First-principles data

Within r²SCAN, HfZrSi2 in P21/m, no. 11 (remark: doubtful: it includes the strain energy of another functional's geometry) is found to have a formation energy of -0.92 eV/atom. Within LDA, Ca2AsP5 in Cm, no. 8 (remark: doubtful: it includes the strain energy of another functional's geometry) is found to have a formation energy of -0.65 eV/atom. Within LDA, As substituting for S (next to 3 Mo) in WMoS2Te2 in P3m1 (1 in 8) (remark: doubtful: it includes the strain energy of another functional's geometry) is found to have a ΔE_sub of 1.66 eV. NiCo2VSi2 in Pmn21, no. 31 was studied in MACE-MPA-0 (machine-learned potential), where its B0 equals 195 GPa. Within PBE, the (110) surface of RuIrNiCu in Pmm2 (4.4 Å film) is found to have a calculated band gap Eg of 0.00 eV. The (100) surface of ZrO2 in P42/nmc (10.9 Å film) was studied in PBEsol (remark: doubtful: the cells may differ in a second way, such as a distortion that only some of them made, so their differences needn't come from the stated change), where its calculated band gap Eg equals 3.55 eV. As measured, bulk ZrO2 (tetragonal, P42/nmc) has a band gap of 5.8 eV. Within r2SCAN+rVV10, VSe2 in P-3m1, no. 164 is found to have a DOS within ~0.2 eV of EF of 0.775 states/eV per atom and a Fermi velocity averaged over the Fermi surface of 3.009 10⁵ m/s. Within r2SCAN+rVV10, Sn2Au2ScLu in P-4m2, no. 115 is found to have a cell volume per atom of 23.0 A^3/atom. the (11-20) GaCuTe2 surface in R-3m, no. 166 (6.1 Å film) was studied in r²SCAN (remark: doubtful: it includes the strain energy of another functional's geometry), where its surface energy per unit area equals 0.47 J m⁻². Within LDA, a 2D sheet of GaInS2 in R3m, no. 160 (1 layer) (remark: doubtful) is found to have an electron affinity (EA) of 4.76 eV. Within PBE, the point defect Ni_Pt in Zn2Pt in Fm-3m, no. 225 (1 in 8) is found to have an a of 5.945 Å, an average distance from the dopant site to its 8 nearest neighbors of 2.486 Å and a ΔV_atom/V_atom of -1.669 %. the (0001) beta-MoSi2 surface (8.8 Å film) was studied in PBE, where its electron work function equals 4.16 eV. Measurements on MoSi2 (I4/mmm) find a work function of 4.73 eV. Ga2B4GeP5 in Cm, no. 8 (close pair) was studied in RPBE+D3 (remark: doubtful), where its pairwise interaction energy ΔE_int (positive = repulsive) equals -0.444 eV. Within LDA, the (11-20) GaInAsSb surface in R3m, no. 160 (8.5 Å film) is found to have a surface energy per unit area of 0.48 J m⁻². MnCoSrBaO5 in Pmmm, no. 47 was studied in PBE, where its cell volume per atom equals 13.2 A^3/atom. Within SCC-DFTB+LJ (tight binding), the neutral point defect H_i in graphite (C) in P63/mmc, no. 194 (36-atom cell) (remark: doubtful: the moment doesn't fit the electron count, so bands are partly filled on this k-mesh) is found to have a cell spin magnetic moment of 0.503 μ_B and a largest local spin magnetic moment μ_spin of 0.075 μ_B. Within PBE, the (10-10) surface of AlGaN2 in R-3m (3.4 Å film) is found to have an E_vac − E_VBM of 5.14 eV. Within PBEsol, TaBaO3 in Pm-3m, no. 221 is found to have an a of 4.068 Å, a volumetric mass density of 9.037 g/cc, a mean nearest-neighbor separation of 2.202 Å and a mean Ta–neighbor distance (6 nearest neighbors) of 2.034 Å. HgMgSi2S5O in P1, no. 1 was studied in r2SCAN+D3(BJ) (remark: doubtful: it includes the strain energy of another functional's geometry), where its formation energy equals -0.93 eV/atom. the (100) SnNiAg2 surface in Pmn21, no. 31 (9.1 Å film) was studied in vdW-DF-C09, where its calculated band gap Eg equals 0.00 eV. Within PBE, the point defect Zn_Ga in Al2GaInO6 in R3, no. 146 (1 in 4) is found to have a cell spin magnetic moment of 0.999 μ_B and a largest local spin magnetic moment μ_spin of 0.083 μ_B. Within PBE, the (10-10) NiAs-type PtSb surface in P63/mmc, no. 194 (3.7 Å film) is found to have an electron work function of 5.04 eV. A neutral Ti-on-Mg antisite (site 2 of 2) in Mg2TiGeO6 in R3 (40-atom cell, from the pure elements) was studied in r²SCAN, where its E_f equals 0.96 eV. the (0001) Al3Cu2 surface in P-3m1, no. 164 (5.1 Å film) was studied in revPBE, where its calculated band gap Eg equals 0.00 eV. Within PBE, the neutral point defect O_i in LiBC in P63/mmc, no. 194 (54-atom cell, from the pure elements) is found to have an E_f of -0.18 eV. the (11-20) SnSi5 surface in P3m1, no. 156 (8.0 Å film, hydrogen-capped) was studied in PBE, where its calculated direct band gap equals 1.207 eV. Within WC, the (001) surface of InCl in Cmcm (13.4 Å film) (remark: doubtful: it includes the strain energy of another functional's geometry) is found to have a surface energy per unit area of 0.15 J m⁻². Within r²SCAN, the neutral point defect V_C (next to 3 Si and 1 Ta) in TaSiC2 in R3m, no. 160 (28-atom cell, from the pure elements) is found to have an E_f of 1.83 eV. Within LDA, the (110) AlRu2Ta surface in P4/mmm, no. 123 (8.7 Å film) is found to have a DOS within ~0.2 eV of EF of 0.589 states/eV per atom. The (001) surface of GeSnO4 in P21/c (7.7 Å film) was studied in revPBE, where its E_vac − E_VBM equals 6.89 eV. The point defect Ga_Ge (site 4 of 4) in Ge4SiC in P3m1, no. 156 (1 in 16) was studied in LDA (remark: doubtful: it includes the strain energy of another functional's geometry), where its ΔE_sub equals 0.10 eV. The neutral point defect Mg_Zn (site 2 of 2) in ZnCdMg2Te4 in P1, no. 1 (32-atom cell) was studied in HSE06@PBE, where its calculated largest eigenvalue gap in the neighborhood of the Fermi level equals 2.296 eV and its calculated HOMO-LUMO gap equals 2.296 eV.